compound, symmetry, case, functional, remark, result
Ba2Zn3Si, P-6m2, -, GGA-PBEsol, doubtful, product of resistivity and electron mean free path along the c direction 40.01 10⁻¹⁶ Ω m²
NbO-type WN, -, "biaxial ε∥ = +2%, (001) plane", GGA-PBEsol, -, product of resistivity and electron mean free path along the c direction 11.14 10⁻¹⁶ Ω m²; E_strained − E_unstrained 25.16 meV/atom; avg. in-plane stress (+ = tension) 16.82 GPa
AgCuAl, P-3m1, constrained to the PtCuAl lattice, GGA-PBEsol, -, product of resistivity and electron mean free path along the c direction 10.81 10⁻¹⁶ Ω m²
CaCu2GaAl, I-4m2, -, r²SCAN, -, product of resistivity and electron mean free path along the c direction 12.45 10⁻¹⁶ Ω m²